Calculated properties

TiB (Pnma) was studied in PBEsol + Boltzmann transport (remark: the same calculation in r2SCAN missed its lab check), where its phonon-limited electrical resistivity along a at 373 K equals 32.2 uOhm cm, its ρph along the b axis at 373 K equals 12.7 uOhm cm, its electron-phonon resistivity at 373 K along [001] equals 28.4 uOhm cm and its ρph,avg at 373 K (average over directions) equals 20.7 uOhm cm.
The reaction Mo(CO)6 → Mo(CO)5* + CO* at a full inhibitor layer of butanoic acid (bound by nPrCOOH → C4H7O* + O* + ½ H2; 3.9 per nm²) on clean Mo(110) surface (supercell area of 1.54 nm²) was studied in rev-vdW-DF2//r²SCAN+rVV10 (remark: not checked against measurements; the inhibitors move aside, over an unknown barrier), where its reaction energy before product desorption, relative to the separated reactants equals 0.17 eV.
Re3P4 (C2/m) (crystal structure from r²SCAN, cell edges b, c, a in order of increasing length) was studied in HSE06 + Boltzmann transport with a constant mean free path (remark: the same calculation in r2SCAN missed its lab check; the mean Hall coefficient's sign depends on the scattering that is assumed; so anisotropic that a polycrystal's value can lie far from the mean), where its effective carrier density derived from the magnitude of the averaged Hall coefficient at 295 K equals 7.43 ×10²² cm⁻³ and its Hall mobility per nm of mean free path at 295 K equals 0.418 cm2/V·s.
Within transition-state theory on optB88-vdW//r²SCAN+rVV10, the reaction MoO2Cl* + H2 → (MoO2Cl·H2)* (with its H-H bond parted) on amorphous MoO3 with 4.1 OH per nm² (a model of molybdenum's native oxide), carrying the product of O-H* + MoO2Cl2 → O-MoO2Cl* + HCl (1.46 nm² periodic slab, gas held at 10 Pa) (remark: not checked against measurements; a structure isn't fully relaxed; one patch of a glass that a learned potential made; the path was followed in a higher electronic state; the precursor's own reaction is doubtful; with estimated vibrations) is found to have a log10 of the net rate per site in s⁻¹ at 150 °C, for this reaction in the absence of competing ones of -17.3, a log10 of the net rate per site in s⁻¹ at 250 °C, for this reaction in the absence of competing ones of -13.5, a log10 of the net rate per site in s⁻¹ at 350 °C, for this reaction in the absence of competing ones of -11.0 and a log10 of the net rate per site in s⁻¹ at 450 °C, for this reaction in the absence of competing ones of -9.1.
Within PW6B95-D3(BJ)//ωB97X-D3(BJ), the oxidative addition reaction RhCl(PF3) + CH4 → RhH(CH3)Cl(PF3) in the gas phase (remark: the same calculation in ωB97M-V missed its lab check on activation energies) is found to have an enthalpic barrier at 298 K from infinitely separated reactants along the triplet reaction path of 102.6 kJ mol⁻¹.
Sb replacing Al in ordered In0.125Al0.875N (Cm) (chemically ordered alloy, 2a site, 4 N neighbors, mean bond length 1.91 Å) was studied in r²SCAN with HSE06 band edges (remark: a charge may not be stable), where its lowest charge state that is stable equals -1 e.
Rh on Si's site in beta-Si3N4 (P63/m) (in its lowest form at each charge) was studied in r2SCAN meta-GGA (remark: the supercell may bias an open shell's anisotropy; not checked against measurements), where its lowest eigenvalue of the elastic dipole tensor in charge state 0 (positive for lattice expansion) equals 1.9 eV, its P2 (q = 0), elastic dipole tensor eigenvalue with P1 ≤ P2 ≤ P3 (positive for expansion) equals 10.2 eV and its largest principal value of the elastic dipole tensor in charge state 0 (positive for lattice expansion) equals 18.1 eV.
polar orthorhombic (space group No. 29) Hf0.5Zr0.5O2 co-substituted with Al (6.25% of cation sites) and Ge (3.12% of cation sites) plus compensating O-site vacancies (1.56% of O sites) (fully relaxed, single Zr15Hf14Al2GeO63 SQS) was studied in r²SCAN+rVV10 (remark: not checked against measurements), where its tr(ε∞)/3 equals 4.77.
SiHCl3 adsorbed on Si(100)-(2×1), with one OH and one H on each dimer, and every OH on the same side of the row (coverage 0.85 per nm², intact) was studied in r²SCAN+rVV10 (remark: at best metastable, as a reacted form is lower in r2SCAN+rVV10), where its sum of the net atomic Bader charges over the adsorbate equals 0.00 e and its vacuum-level change caused by the adsorbate equals 0.24 eV.
wurtzite Al0.83Sc0.17N with O on 12.5% of the anion sites and compensating vacancies on 4.17% of the cation sites (stress-free, one quasi-random Al38Sc8N42O6 cell, single domain) was studied in DFT-LDA (remark: the same calculation in r2SCAN+rVV10 missed its lab check), where its piezo coefficient d33 equals 18.6 pm/V, its piezo coefficient d31 equals -7.3 pm/V, its piezo coefficient d15 equals -3.1 pm/V and its effective piezoelectric coefficient d33,f of a clamped film along c equals 10.60 pm/V.
the aqueous conversion of [Mn(H3SiO4)(H2O)5]⁺ (octahedral, sextet, ligand bound by 1 O, protonated at O ×3) to [Mn(H3SiO4)(H2O)6]⁺ (pentagonal bipyramidal, sextet, ligand bound by 1 O, protonated at O ×3) (balanced by liquid water; ligand, in any protonation state: silicate) was studied in LC-ωPBE-D3(BJ)/SMD//B3LYP-D4 with no outer waters (remark: not checked against measurements), where its standard Gibbs energy difference (products − reactants) at 25 °C equals 31.1 kJ mol⁻¹.
Within rev-vdW-DF2//r²SCAN+rVV10, the reaction H2O(g) → O(surface) + H2(g) on initially bare W(110), after adsorbing 28.3 O per nm² (0.85 nm² cell) (remark: r2SCAN+rVV10 missed its lab check; a rebuilt layer, which a real surface needn't reach) is found to have a cumulative average reaction energy up to this coverage, starting from zero of -0.96 eV.
Within r2SCAN meta-GGA, Mn replacing In in c-In2O3 (Wyckoff 24d, CN = 6 (O), d_avg = 2.19 Å) is found to have a Bader charge on Mn for defect charge state q = +2 of 2.04 e, a Bader charge on Mn for defect charge state q = +1 of 1.99 e and a Bader charge on Mn for defect charge state q = 0 of 1.81 e.
the gas-phase reaction PH2(OiPr) → PH2(OH) + propene was studied in PBE0-D3(BJ) (remark: not checked against measurements), where its HTS − H_reactants at 298 K, single step equals 232.2 kJ mol⁻¹ and its activation entropy ΔS‡ at T = 298 K and p = 1 bar for a single step equals 11 J/(mol K).
Within r²SCAN+rVV10, anti-aligned bilayer SnS2 under interlayer sliding (initial stacking AbC AcB, final stacking AbC BaC) (with +4% biaxial strain applied, stacking notation starts at the bottom, capitals mark anions) (remark: not checked against measurements) is found to have a maximum shear stress along the interlayer sliding path of 400 MPa, a monolayer (1L) 2D stiffness C11 of 57.3 N/m and a monolayer (1L) 2D stiffness C12 of 12.4 N/m.
Within r2SCAN meta-GGA, an H atom (neighbours Zn at 1.70 Å (which has 4 O), Ga at 1.86 Å (5 O); nearest O at 2.43 and 2.57 Å) at interstitial H (charge -1; as H on metal; nearest metals Zn at 1.7 Å, Ga at 1.9 Å, In at 3.0 Å, In at 3.3 Å and Zn at 3.4 Å) in amorphous-phase InGaZnO4 (remark: such values missed their lab check, which had only other elements; a learned potential made the glass; usually not the lowest form at this charge) is found to have a C_Q (e²qQ/h) of ²H of 0.037 MHz and an EFG asymmetry parameter η of 0.86.
Within HSE06 on r²SCAN geometries, a Zn atom (bonded to 5 O; 3.62 Å from the defect) at interstitial H (charge -1; as H on metal; nearest metals In at 1.9 Å, In at 1.9 Å, In at 3.1 Å, Zn at 3.1 Å and Zn at 3.2 Å) in amorphous In-Zn oxide (In:Zn = 1:2) (remark: such values missed their lab check; a learned potential made the glass; usually not the lowest form at this charge) is found to have a ⁶⁷Zn C_Q of 12.4 MHz.
a free-standing (100) slab of nonpolar orthorhombic (Pbcn) Hf0.5Zr0.5O2 with 8 cation layers (Miller indices referred to a 4.9 × 5.7 × 5.2 Å cell, alternating Hf and Zr planes, clean surface) was studied in r²SCAN+rVV10 (remark: not checked against measurements), where its avg. cation Bader charge, cation layer no. 1 from surface, avg. of both faces equals 2.56 e, its avg. cation Bader charge, cation layer no. 2 from surface, avg. of both faces equals 2.68 e, its avg. cation Bader charge, cation layer no. 3 from surface, avg. of both faces equals 2.68 e and its avg. cation Bader charge, cation layer no. 4 from surface, avg. of both faces equals 2.68 e.
Within LAK ΔSCF on r²SCAN geometries, an O atom (of a hydroxyl; neighbours Zn at 1.98 Å (which has 4 O), In at 2.28 Å (5 O); H at 0.987 Å; 0.99 Å from the defect) at interstitial H (charge +1; as a hydroxyl; nearest metals Zn at 2.3 Å, In at 2.7 Å, Zn at 2.7 Å, Zn at 2.8 Å and In at 2.8 Å) in amorphous indium zinc oxide with an atomic In:Zn ratio of 1:3 (remark: a learned potential made the glass; without the cell's charged background, about 0.2 eV higher per unit of positive charge) is found to have an O 1s core-level shift (CLS) from the mean O binding energy in the pristine film of 1.29 eV.
Within r²SCAN+rVV10//rev-vdW-DF2, B2 adsorbed on IrAl(110) exposing both Al and Ir atoms (remark: the same calculation in rev-vdW-DF2 missed its lab check) is found to have a formation energy referenced to gas-phase BH3 and H2 of -1.30 eV.
Within harmonic transition-state theory on r²SCAN+rVV10//rev-vdW-DF2, Al–N(CH3)2 bond cleavage in Al(N(CH3)2)2I* giving Al(N(CH3)2)I* + N(CH3)2* on the Al termination of Al3Ta(110) (remark: the same calculation in rev-vdW-DF2 missed its lab check on barriers) is found to have a log10 k_fwd (s⁻¹) at 200 °C of 2.5, a log10 k_fwd (s⁻¹) at 300 °C of 4.4, a log10 k_fwd (s⁻¹) at 400 °C of 5.7, a log10(k_rev/s⁻¹) at 300 °C, per site at unit coverages of 6.7 and a log10 of the reactive sticking coefficient at 300 °C of 0.0.
SiCl(CH3)2(ads) on Cu(111) was studied in r²SCAN+rVV10//rev-vdW-DF2 (remark: the same calculation in rev-vdW-DF2 missed its lab check), where its energy of formation from CH4(g), SiH4(g), HCl(g) and H2(g) equals -1.32 eV.
the reaction O2* → 2 O* on Ni/Si-terminated NiSi(111) was studied in RPBE//rev-vdW-DF2 (remark: not checked against measurements), where its ΔE_rxn (species adsorbed separately) equals -4.02 eV.
Within r2SCAN meta-GGA, Ru substituting for Al at the coincidence interface of RuAl(110) with N-terminated TiN(111) (substituting on the most compressed Al site, one antisite atom per 1.64 nm², matched at 13:21 surface cells, rotated by 11.3°, TiN strained by 1.7% and -1.2%) (remark: not checked against measurements; an idealized interface, with no sites tried inside the TiN) is found to have a segregation energy relative to a substitutional site in bulk RuAl (negative = favorable segregation) of 0.33 eV.
Within r2SCAN meta-GGA, an extra La atom in amorphous Ta50Si20N30 (relaxed from the largest voids, mean over sites) (remark: a learned potential made the glass) is found to have a QB(La), relaxed site of 1.39 e, a Bader atomic volume of La in the relaxed resting position of 18.7 Å^3, a La magnetic moment at the energy minimum of 0.0 μB and an equilibrium distance between La and the closest atom of 2.43 Å.
Ag on the Ru site at the Σ3 (112)[1-10] symmetric tilt grain boundary of CsCl-type RuAl (number of solute atoms per unit GB area = 4.59 nm⁻²) was studied in PBEsol + Landauer transport (remark: the same calculation in r2SCAN missed its lab check on pure metals' clean boundaries; the solute hardly binds there; the solute's site lies off the boundary plane; may not be converged), where its ΔRA relative to the clean boundary equals 0.254 fΩ m², its resistance-area product equals 0.876 fΩ m², its electron reflection coefficient R (mean) equals 54.5 % and its G/A (Landauer) equals 0.6223 ×10¹⁵ S/m².
The reaction SiH3* → SiH2* + H* (decomposition of an adsorbed fragment; the group's H moves to a surface C atom that is two bonds from its site) at two neighbouring top atoms (C-SiH3 and bare C) on otherwise H-covered (000-1) surface of 4H-SiC (surface supercell of 0.98 nm²) was studied in RPBE//r²SCAN+rVV10 (remark: r2SCAN+rVV10 missed its lab check on barriers), where its barrier height equals 0.64 eV and its reverse barrier height Eb,rev equals 1.11 eV.
A surface O atom (bonded to O and 2 Hf; 1.5 Å below the adsorbate-free surface's top heavy atom; one of 2 alike) beside reacted XeF2 (split into Xe (on Hf) and 2 × F (on Hf)) on clean (-111) face of HfO2 in the monoclinic phase (adsorbate coverage of 0.76 per nm²) was studied in PBEsol ΔSCF on r²SCAN+rVV10 geometries (remark: its lab check passed, but had no case like this; other products may be lower; less sure, as electrons probably drifted into a level that the hole pulls down), where its O 1s BE (vs. E_vac of the adsorbate-free surface, one-point calibration to experiment) equals 537.34 eV and its XPS chemical shift of O 1s from the substrate component equals 1.69 eV.
the reaction H2O + SiCl(OH)3 → HCl + Si(OH)4 in aqueous solution (undissociated solutes at 1 mol L⁻¹ in pure water, no explicit solvent molecules) was studied in PBE0-D3(BJ)/SMD//B3LYP-D4 (remark: checked against only a few measurements), where its Gibbs free energy change for the reaction at 25 °C equals -4.7 kJ mol⁻¹.
Within ωB97X-D3(BJ), the transition state of the gas-phase silylation InF3 + SiH4 → In(SiH3)F2 + HF (singlet path) is found to have a length of the developing hydrogen–fluorine bond of 1.25 Å and a Mayer bond order of the forming H-F bond of 0.35.
Within transition-state theory on rev-vdW-DF2//r²SCAN+rVV10, the reaction Ru(dmbd)(CO)3 → Ru(dmbd)(CO)2* + CO* (Ru(dmbd)(CO)3 = tricarbonyl(2,3-dimethylbutadiene)ruthenium) at a full inhibitor layer of acetylacetone (enol) (bound by Hacac → C5H7O2* + ½ H2; 2.5 per nm²), less one molecule per cell, on clean Ru(0001) surface (1.57 nm² periodic slab, gas held at 10 Pa) (remark: not checked against measurements; a higher saddle may lie on the way; an upper limit; the rate leaves out the wait in a deeper state, so may be far too fast; with estimated vibrations) is found to have a log10 of the net rate per site in s⁻¹ at 150 °C, for this reaction in the absence of competing ones of 4.2, a log10 of the net rate per site in s⁻¹ at 250 °C, for this reaction in the absence of competing ones of 4.1 and a log10 of the net rate per site in s⁻¹ at 350 °C, for this reaction in the absence of competing ones of 4.1.
Within r2SCAN meta-GGA, an O atom (bonded to 2 In and 1 Ga; 3.52 Å from the defect) at an O vacancy holding two H (charge 0; as two H on metals; the missing O was bonded to 2 In and 2 Ga; nearest metals Ga at 2.1 Å, In at 2.1 Å, Ga at 2.2 Å, In at 2.5 Å and Ga at 3.3 Å) in amorphous indium gallium oxide with an atomic In:Ga ratio of 3:1 (remark: not checked against measurements; a learned potential made the glass; with the core hole its sign may differ) is found to have an initial-state O 1s binding energy relative to the average for oxygen in the defect-free film of -0.38 eV and a defect-induced initial-state shift in the O 1s binding energy of the same atom of 0.10 eV.